First-principles data

Q: What does optB88-vdW give for InAl4AsPSb3 in Cm (remark: doubtful: it includes the strain energy of another functional's geometry)?
A: The energy of formation is -0.35 eV per atom.

Task: estimate the optPBE-vdW result for ZnCd2Hg4STe6 in #8 (remark: doubtful: it includes the strain energy of another functional's geometry).
Answer: energy of formation -0.23 eV per atom